1. hexagonal gallium nitride, shear strain of +4.5% between the [0001] and [1-100] directions: GGA-PBEsol calculated band-gap energy 1.78 eV; vs measured: unstrained GaN (wurtzite, P63mc): band gap 3.4 eV (at Γ)
2. ordered AlAs0.5Sb0.5 (#31): SCAN calculated band-gap energy 1.05 eV